Relaxed structures from a DFT study of Cr on Au's site at the 1/2⟨110⟩ 60° dislocation in Au (Fm-3m)

They can include metastable forms and reference structures, such as a clean host or a free molecule. Learned potentials proposed many of the starting structures, and made any amorphous part.

The defect in the dipole's cell (Au629Cr, net moment 4 μB), relaxed in PBEsol with the first 423 atoms held:
630
Lattice="43.9403 0 -0.7218 1.2405 28.2963 0.7132 0 0 8.6613" pbc="T T T"
Au 20.598 1.246 -0.286
Au 27.482 3.318 -0.309
Au 32.586 3.256 -0.284
Au 22.343 3.484 -0.265
Au 42.462 10.467 -0.264
Au 44.093 12.923 -0.321
Au 37.706 3.279 -0.156
Au 29.203 5.614 -0.243
Au 34.266 5.583 -0.192
Au 24.117 5.735 -0.234
Au 30.933 7.942 -0.177
Au 25.957 8.037 -0.189
Au 40.888 8.031 -0.162
Au 41.219 1.049 -0.068
Au 39.33 5.637 -0.109
Au 35.922 7.942 -0.146
Au 42.842 3.41 -0.025
Au 19.93 20.302 0.224
Au 3.418 10.666 0.269
Au 1.867 8.208 0.388
Au 1.799 15.387 0.369
Au 20.11 27.293 0.397
Au 0.494 5.775 0.713
Au 44.384 24.811 0.692
Au 2.457 1.239 0.805
Au 4.097 3.591 0.917
Au 23.183 1.144 1.118
Au 7.662 1.351 1.085
Au 30.035 3.273 1.136
Au 18.012 1.334 1.193
Au 12.848 1.4 1.218
Au 35.143 3.259 1.212
Au 24.919 3.391 1.15
Au 19.751 3.582 1.217
Au 31.735 5.588 1.218
Au 26.666 5.664 1.198
Au 21.545 5.822 1.233
Au 5.761 5.899 1.224
Au 43.357 8.107 1.224
Au 40.011 10.398 1.245
Au 41.647 12.837 1.196
Au 43.294 15.285 1.17
Au 38.634 0.983 1.28
Au 9.334 3.659 1.262
Au 14.542 3.7 1.284
Au 36.798 5.597 1.295
Au 16.305 5.97 1.303
Au 33.429 7.931 1.283
Au 28.44 7.978 1.257
Au 38.409 7.977 1.301
Au 23.492 8.119 1.263
Au 18.646 8.322 1.307
Au 25.274 10.454 1.323
Au 43.805 1.14 1.448
Au 40.27 3.332 1.357
Au 41.872 5.698 1.374
Au 11.007 5.981 1.366
Au 9.122 8.33 1.445
Au 13.89 8.419 1.369
Au 20.42 10.669 1.357
Au 15.572 10.831 1.417
Au 22.11 13.006 1.426
Au 10.721 10.801 1.496
Au 12.356 13.234 1.533
Au 17.24 13.196 1.471
Au 18.917 15.545 1.533
Au 4.005 22.616 1.545
Au 2.067 27.171 1.468
Au 5.866 10.718 1.619
Au 7.485 13.149 1.627
Au 9.132 15.587 1.625
Au 14.023 15.634 1.564
Au 10.79 18.008 1.618
Au 15.715 18.008 1.606
Au 7.477 20.34 1.625
Au 12.456 20.394 1.639
Au 9.081 22.722 1.625
Au 5.604 24.982 1.56
Au 7.237 27.334 1.633
Au 4.296 8.295 1.67
Au 4.246 15.476 1.737
Au 5.88 17.917 1.686
Au 2.531 20.204 1.712
Au 17.445 20.357 1.665
Au 14.144 22.739 1.703
Au 19.211 22.674 1.725
Au 10.732 25.063 1.705
Au 0.971 10.565 1.813
Au 2.598 13.026 1.765
Au 0.98 17.745 1.847
Au 20.953 24.951 1.775
Au 15.841 25.058 1.786
Au 22.688 27.201 1.808
Au 12.407 27.382 1.825
Au 17.54 27.356 1.858
Au 43.414 27.073 2.108
Au 1.488 3.501 2.22
Au 3.093 5.848 2.314
Au 5.052 1.319 2.366
Au 20.598 1.246 2.601
Au 10.262 1.38 2.627
Au 27.482 3.318 2.578
Au 32.586 3.256 2.603
Au 22.343 3.484 2.622
Au 6.723 3.623 2.591
Au 29.203 5.614 2.644
Au 42.462 10.467 2.623
Au 44.093 12.923 2.566
Au 44.024 20.101 2.555
Au 15.429 1.388 2.66
Au 37.706 3.279 2.731
Au 11.938 3.695 2.737
Au 17.148 3.66 2.698
Au 34.266 5.583 2.695
Au 24.117 5.735 2.653
Au 18.942 5.908 2.709
Au 30.933 7.942 2.711
Au 35.922 7.942 2.741
Au 25.957 8.037 2.698
Au 40.888 8.031 2.725
Au 21.054 8.219 2.725
Au 41.219 1.049 2.819
Au 39.33 5.637 2.779
Au 8.383 5.939 2.796
Au 13.651 5.997 2.784
Au 11.514 8.386 2.846
Au 16.263 8.397 2.781
Au 22.843 10.556 2.78
Au 17.998 10.77 2.828
Au 42.842 3.41 2.863
Au 13.146 10.839 2.897
Au 19.678 13.114 2.891
Au 14.798 13.238 2.943
Au 1.439 22.538 2.922
Au 3.031 24.902 2.941
Au 6.713 8.3 2.967
Au 8.297 10.752 2.992
Au 9.92 13.196 3.019
Au 11.576 15.624 3.033
Au 16.472 15.608 2.99
Au 18.173 17.963 3.049
Au 6.548 22.679 3.028
Au 4.653 27.264 2.984
Au 5.044 13.1 3.134
Au 6.69 15.538 3.118
Au 8.333 17.971 3.086
Au 13.252 18.023 3.052
Au 4.998 20.283 3.091
Au 19.93 20.302 3.111
Au 9.963 20.378 3.069
Au 14.952 20.387 3.098
Au 11.613 22.74 3.112
Au 8.168 25.039 3.072
Au 3.418 10.666 3.156
Au 3.428 17.845 3.199
Au 16.676 22.719 3.165
Au 18.393 25.019 3.232
Au 13.289 25.069 3.204
Au 9.827 27.364 3.191
Au 1.867 8.208 3.275
Au 1.799 15.387 3.256
Au 20.11 27.293 3.284
Au 14.975 27.384 3.3
Au 0.494 5.775 3.6
Au 44.384 24.811 3.579
Au 2.457 1.239 3.692
Au 4.097 3.591 3.804
Au 23.183 1.144 4.005
Au 7.662 1.351 3.972
Au 30.035 3.273 4.023
Au 24.919 3.391 4.037
Au 18.012 1.334 4.08
Au 12.848 1.4 4.105
Au 35.143 3.259 4.099
Au 19.751 3.582 4.104
Au 9.334 3.659 4.149
Au 31.735 5.588 4.105
Au 26.666 5.664 4.085
Au 21.545 5.822 4.12
Au 5.761 5.899 4.111
Au 28.44 7.978 4.144
Au 43.357 8.107 4.111
Au 40.011 10.398 4.132
Au 41.647 12.837 4.083
Au 43.294 15.285 4.057
Au 38.634 0.983 4.167
Au 40.27 3.332 4.244
Au 14.542 3.7 4.171
Au 36.798 5.597 4.182
Au 16.305 5.97 4.191
Au 33.429 7.931 4.17
Au 38.409 7.977 4.188
Au 23.492 8.119 4.15
Au 18.646 8.322 4.194
Au 25.274 10.454 4.21
Au 20.42 10.669 4.245
Au 43.805 1.14 4.335
Au 41.872 5.698 4.261
Au 11.007 5.981 4.253
Au 9.122 8.33 4.332
Au 13.89 8.419 4.257
Au 15.572 10.831 4.304
Au 22.11 13.006 4.313
Au 10.721 10.801 4.383
Au 12.356 13.234 4.42
Au 17.24 13.196 4.358
Au 18.917 15.545 4.42
Au 4.005 22.616 4.433
Au 5.604 24.982 4.447
Au 2.067 27.171 4.355
Au 5.866 10.718 4.506
Au 7.485 13.149 4.514
Au 9.132 15.587 4.512
Au 14.023 15.634 4.451
Au 10.79 18.008 4.505
Au 15.715 18.008 4.493
Au 7.477 20.34 4.512
Au 12.456 20.394 4.526
Au 9.081 22.722 4.512
Au 7.237 27.334 4.52
Au 4.296 8.295 4.557
Au 4.246 15.476 4.624
Au 5.88 17.917 4.573
Au 2.531 20.204 4.599
Au 17.445 20.357 4.552
Au 14.144 22.739 4.59
Au 19.211 22.674 4.612
Au 10.732 25.063 4.592
Au 0.971 10.565 4.7
Au 2.598 13.026 4.652
Au 0.98 17.745 4.734
Au 20.953 24.951 4.662
Au 15.841 25.058 4.673
Au 22.688 27.201 4.695
Au 12.407 27.382 4.712
Au 17.54 27.356 4.746
Au 43.414 27.073 4.996
Au 1.488 3.501 5.107
Au 3.093 5.848 5.201
Au 5.052 1.319 5.253
Au 44.024 20.101 5.442
Au 20.598 1.246 5.488
Au 10.262 1.38 5.514
Au 15.429 1.388 5.547
Au 27.482 3.318 5.465
Au 32.586 3.256 5.49
Au 22.343 3.484 5.51
Au 6.723 3.623 5.478
Au 29.203 5.614 5.531
Au 24.117 5.735 5.54
Au 42.462 10.467 5.51
Au 44.093 12.923 5.453
Au 37.706 3.279 5.618
Au 11.938 3.695 5.624
Au 17.148 3.66 5.586
Au 34.266 5.583 5.582
Au 18.942 5.908 5.596
Au 30.933 7.942 5.598
Au 35.922 7.942 5.628
Au 25.957 8.037 5.586
Au 40.888 8.031 5.612
Au 21.054 8.219 5.612
Au 41.219 1.049 5.706
Au 39.33 5.637 5.666
Au 8.383 5.94 5.683
Au 13.651 5.997 5.671
Au 11.514 8.386 5.733
Au 16.263 8.397 5.668
Au 22.843 10.556 5.667
Au 17.998 10.77 5.715
Au 42.842 3.41 5.75
Au 13.145 10.839 5.784
Au 19.678 13.114 5.778
Au 14.798 13.238 5.83
Au 1.439 22.538 5.809
Au 3.031 24.902 5.828
Au 6.713 8.3 5.855
Au 8.297 10.752 5.879
Au 9.92 13.196 5.906
Au 11.576 15.624 5.92
Au 16.472 15.608 5.877
Au 13.252 18.023 5.939
Au 18.173 17.963 5.936
Au 6.548 22.679 5.916
Au 4.653 27.264 5.871
Au 3.418 10.666 6.043
Au 5.044 13.1 6.021
Au 6.69 15.538 6.005
Au 8.333 17.971 5.973
Au 4.998 20.283 5.978
Au 19.93 20.302 5.998
Au 9.963 20.378 5.956
Au 14.952 20.387 5.985
Au 11.613 22.74 5.999
Au 8.168 25.039 5.959
Au 1.799 15.387 6.143
Au 3.428 17.845 6.086
Au 16.676 22.719 6.052
Au 18.393 25.019 6.119
Au 13.289 25.069 6.091
Au 9.827 27.364 6.078
Au 1.867 8.208 6.162
Au 20.11 27.293 6.171
Au 14.975 27.384 6.187
Au 0.494 5.775 6.487
Au 44.384 24.811 6.466
Au 2.457 1.239 6.579
Au 4.097 3.591 6.692
Au 23.183 1.144 6.893
Au 7.662 1.351 6.859
Au 30.035 3.273 6.91
Au 24.919 3.391 6.925
Au 43.294 15.285 6.944
Au 18.012 1.334 6.968
Au 12.848 1.4 6.992
Au 35.143 3.259 6.987
Au 19.751 3.582 6.991
Au 9.334 3.659 7.037
Au 31.735 5.588 6.992
Au 26.666 5.664 6.973
Au 21.545 5.822 7.007
Au 5.761 5.899 6.998
Au 28.44 7.978 7.031
Au 23.492 8.119 7.038
Au 43.357 8.107 6.999
Au 40.011 10.398 7.019
Au 41.647 12.837 6.971
Au 38.634 0.983 7.053
Au 40.27 3.332 7.131
Au 14.542 3.7 7.058
Au 36.798 5.597 7.069
Au 41.872 5.698 7.149
Au 11.007 5.981 7.14
Au 16.305 5.97 7.078
Au 33.429 7.931 7.057
Au 38.409 7.977 7.075
Au 18.646 8.322 7.081
Au 13.89 8.419 7.144
Au 25.274 10.454 7.098
Au 20.42 10.669 7.131
Au 43.805 1.14 7.223
Au 9.122 8.33 7.219
Au 15.572 10.831 7.191
Au 22.11 13.006 7.2
Au 17.24 13.196 7.245
Au 2.067 27.171 7.242
Au 10.721 10.801 7.27
Au 12.356 13.234 7.307
Au 18.917 15.545 7.307
Au 14.023 15.634 7.338
Au 4.005 22.616 7.32
Au 5.604 24.982 7.334
Au 4.296 8.295 7.444
Au 5.866 10.718 7.393
Au 7.485 13.149 7.402
Au 9.132 15.587 7.399
Au 10.79 18.008 7.392
Au 15.715 18.008 7.38
Au 7.477 20.34 7.399
Au 12.456 20.394 7.413
Au 17.445 20.357 7.439
Au 9.081 22.722 7.399
Au 7.237 27.334 7.407
Au 2.598 13.026 7.539
Au 4.246 15.476 7.511
Au 5.88 17.917 7.461
Au 2.531 20.204 7.486
Au 14.144 22.739 7.477
Au 19.211 22.674 7.499
Au 20.953 24.951 7.549
Au 10.732 25.063 7.479
Au 0.971 10.565 7.586
Au 0.98 17.745 7.621
Au 15.841 25.058 7.56
Au 22.688 27.201 7.582
Au 12.407 27.382 7.599
Au 17.54 27.356 7.633
Au 43.414 27.073 7.883
Au 1.488 3.502 7.994
Au 5.052 1.319 8.14
Au 3.093 5.848 8.088
Au 44.024 20.101 8.33
Au 10.262 1.38 8.401
Au 15.429 1.388 8.434
Au 6.723 3.623 8.365
Au 11.938 3.695 8.511
Au 17.148 3.66 8.472
Au 18.942 5.908 8.483
Au 21.054 8.219 8.499
Au 8.383 5.939 8.569
Au 13.651 5.997 8.558
Au 11.514 8.386 8.62
Au 16.263 8.397 8.555
Au 22.843 10.556 8.554
Au 17.998 10.77 8.602
Au 6.713 8.3 8.741
Au 13.146 10.839 8.671
Au 19.678 13.114 8.665
Au 14.798 13.238 8.717
Au 1.439 22.538 8.695
Au 3.031 24.902 8.715
Au 8.297 10.752 8.766
Au 9.92 13.196 8.793
Au 11.576 15.624 8.807
Au 16.472 15.608 8.764
Au 13.252 18.023 8.826
Au 18.173 17.963 8.823
Au 9.963 20.378 8.843
Au 6.548 22.679 8.802
Au 8.168 25.039 8.846
Au 4.653 27.264 8.757
Au 5.044 13.1 8.908
Au 6.69 15.538 8.892
Au 8.333 17.971 8.86
Au 4.998 20.283 8.865
Au 14.952 20.387 8.872
Au 11.613 22.74 8.886
Au 16.676 22.719 8.939
Au 3.428 17.845 8.973
Au 18.393 25.019 9.006
Au 13.289 25.069 8.977
Au 9.827 27.364 8.965
Au 14.975 27.384 9.074
Au 30.898 0.943 -0.378
Au 25.764 1.047 -0.359
Au 36.045 0.956 -0.277
Au 37.557 10.347 -0.157
Au 39.202 12.779 -0.186
Au 40.847 15.215 -0.2
Au 42.471 17.647 -0.218
Au 32.637 10.307 -0.127
Au 27.72 10.377 -0.126
Au 29.423 12.733 -0.065
Au 34.316 12.704 -0.104
Au 35.972 15.127 -0.087
Au 37.596 17.569 -0.057
Au 24.542 12.894 -0.036
Au 31.098 15.109 -0.016
Au 26.218 15.232 0.035
Au 32.746 17.521 0.023
Au 39.171 20.022 -0.027
Au 21.354 15.453 0.074
Au 27.9 17.575 0.099
Au 23.054 17.792 0.145
Au 29.667 19.939 0.121
Au 34.347 19.941 0.062
Au 32.217 22.284 0.119
Au 37.485 22.379 0.127
Au 24.849 20.129 0.2
Au 26.93 22.432 0.214
Au 33.926 24.622 0.191
Au 28.725 24.672 0.222
Au 21.759 22.606 0.271
Au 39.145 24.696 0.32
Au 23.529 24.861 0.303
Au 30.446 26.937 0.264
Au 35.607 26.939 0.293
Au 25.274 27.098 0.324
Au 40.817 26.999 0.544
Au 42.773 22.468 0.581
Au 33.465 0.94 1.094
Au 28.334 0.978 1.064
Au 30.176 10.326 1.317
Au 35.1 10.314 1.307
Au 36.76 12.734 1.305
Au 38.407 15.169 1.306
Au 40.025 17.601 1.318
Au 41.594 20.023 1.272
Au 31.869 12.701 1.362
Au 26.978 12.797 1.392
Au 33.536 15.096 1.397
Au 35.169 17.526 1.435
Au 28.655 15.144 1.456
Au 23.786 15.342 1.5
Au 30.321 17.501 1.516
Au 32.01 19.896 1.529
Au 36.761 19.989 1.49
Au 25.478 17.679 1.568
Au 20.62 17.889 1.601
Au 27.26 20.022 1.617
Au 34.863 22.337 1.563
Au 29.552 22.357 1.619
Au 31.328 24.617 1.639
Au 22.398 20.224 1.658
Au 40.108 22.419 1.682
Au 24.325 22.522 1.693
Au 36.532 24.659 1.658
Au 26.119 24.761 1.708
Au 33.02 26.922 1.705
Au 27.861 27.003 1.73
Au 38.204 26.967 1.828
Au 41.771 24.726 1.987
Au 30.897 0.941 2.509
Au 25.764 1.048 2.528
Au 36.043 0.955 2.611
Au 37.557 10.348 2.73
Au 39.202 12.779 2.701
Au 40.848 15.215 2.688
Au 42.472 17.648 2.669
Au 32.637 10.306 2.759
Au 27.719 10.376 2.762
Au 29.422 12.728 2.823
Au 34.317 12.697 2.784
Au 35.971 15.126 2.799
Au 37.592 17.57 2.828
Au 24.542 12.894 2.851
Au 31.097 15.094 2.874
Au 26.218 15.232 2.923
Au 32.749 17.488 2.923
Au 39.181 20.021 2.858
Au 21.355 15.453 2.962
Au 27.897 17.575 2.987
Au 23.055 17.791 3.033
Au 29.648 19.936 3.027
Au 34.369 19.935 2.974
Au 32.209 22.315 3.025
Au 37.487 22.378 3.014
Au 24.837 20.127 3.087
Au 26.919 22.432 3.102
Au 33.923 24.621 3.074
Au 28.723 24.674 3.11
Au 21.757 22.606 3.159
Au 39.145 24.696 3.207
Au 23.528 24.861 3.191
Au 30.441 26.943 3.151
Au 35.604 26.937 3.18
Au 25.274 27.098 3.212
Au 40.817 26.998 3.431
Au 42.774 22.468 3.468
Au 33.464 0.94 3.981
Au 28.334 0.977 3.954
Au 30.175 10.325 4.205
Au 35.1 10.312 4.196
Au 36.76 12.734 4.192
Au 38.407 15.17 4.192
Au 40.024 17.602 4.203
Au 41.595 20.023 4.164
Au 31.869 12.697 4.251
Au 26.979 12.797 4.28
Au 28.655 15.145 4.344
Au 33.536 15.094 4.286
Au 35.169 17.524 4.326
Au 23.787 15.342 4.387
Au 30.322 17.502 4.398
Au 36.763 19.989 4.376
Au 34.864 22.338 4.447
Au 25.479 17.681 4.458
Au 20.62 17.889 4.487
Au 32.005 19.902 4.47
Au 27.26 20.023 4.501
Au 29.549 22.359 4.502
Au 31.328 24.615 4.526
Au 36.532 24.659 4.545
Au 22.399 20.225 4.551
Au 40.107 22.418 4.569
Au 24.326 22.522 4.58
Au 26.12 24.76 4.596
Au 33.019 26.921 4.592
Au 27.861 27.002 4.618
Au 38.205 26.967 4.715
Au 41.771 24.726 4.874
Au 30.897 0.942 5.396
Au 25.764 1.047 5.415
Au 36.045 0.956 5.498
Au 32.637 10.306 5.648
Au 37.557 10.348 5.617
Au 27.72 10.376 5.649
Au 39.202 12.779 5.588
Au 40.847 15.215 5.574
Au 42.471 17.647 5.556
Au 29.422 12.732 5.711
Au 34.316 12.702 5.67
Au 24.542 12.894 5.738
Au 35.972 15.126 5.687
Au 37.596 17.569 5.714
Au 39.171 20.022 5.746
Au 31.097 15.104 5.764
Au 26.22 15.233 5.81
Au 21.355 15.453 5.849
Au 32.745 17.515 5.823
Au 27.903 17.578 5.875
Au 23.054 17.792 5.92
Au 29.668 19.947 5.933
Au 34.348 19.945 5.884
Au 32.214 22.283 5.931
Au 37.484 22.379 5.901
Au 24.85 20.129 5.973
Au 26.932 22.433 5.992
Au 21.759 22.607 6.046
Au 33.925 24.622 5.957
Au 28.726 24.672 6.001
Au 30.446 26.936 6.038
Au 39.145 24.695 6.094
Au 23.529 24.861 6.078
Au 35.607 26.939 6.066
Au 25.274 27.098 6.099
Au 40.817 26.998 6.318
Au 42.773 22.468 6.355
Au 28.335 0.975 6.84
Au 33.465 0.941 6.869
Au 41.591 20.023 7.049
Au 30.176 10.327 7.092
Au 35.099 10.315 7.082
Au 31.87 12.701 7.138
Au 36.76 12.734 7.079
Au 38.407 15.17 7.08
Au 40.024 17.601 7.091
Au 26.978 12.798 7.167
Au 33.536 15.101 7.172
Au 28.658 15.152 7.231
Au 35.178 17.522 7.209
Au 23.787 15.342 7.274
Au 30.336 17.54 7.288
Au 25.478 17.68 7.343
Cr 32.006 19.889 7.327
Au 36.759 19.991 7.264
Au 34.858 22.347 7.337
Au 20.619 17.89 7.375
Au 27.265 20.023 7.39
Au 22.403 20.225 7.435
Au 29.592 22.362 7.393
Au 31.345 24.619 7.413
Au 36.531 24.658 7.432
Au 40.107 22.418 7.457
Au 24.329 22.522 7.467
Au 26.121 24.761 7.482
Au 33.025 26.924 7.479
Au 27.862 27.004 7.505
Au 38.205 26.966 7.602
Au 41.771 24.726 7.761
